BEEF-vdW predicts that palladium replacing platinum in Sr6PtNi (P-31c, trigonal) (site fraction 1/4) has a N(E) within ~0.4 eV of EF of 0.689 states/eV per atom. HSE06 gives cadmium replacing zinc in Pd8Zn2P (P4/mmm, tetragonal) (site fraction 1/8) a N(E) within ~0.4 eV of EF of 0.405 states/eV per atom.